Calculated properties

1. monoclinic Ga2O3, substitutional chlorine impurity at the oxygen site (Cl_O), +1 charge state, 3-fold coordinated O site, Cs symmetry: RPBE at r2SCAN's lattice smallest bond length r(Cl–Ga) at the defect centre 2.311 angstrom